Simulation summary

At the SOGGA level, a neutral Rb vacancy (VRb) in RbClF in #139 (supercell size: 30 atoms) shows a net spin moment of the cell of 1 μB and a largest spin moment on one atom of 0.071 μB. According to DFT-HSE06, Ga2Al2AsSb3 in #8 has a theoretical band gap of 1.0 eV.